Q: What does r2SCAN give for NiAs-type ScTe [P63/mmc]?
A: The ab-plane ρ × λ is 28.99 10⁻¹⁶ Ω m² and the out-of-plane (c-axis) ρλ product is 12.71 10⁻¹⁶ Ω m².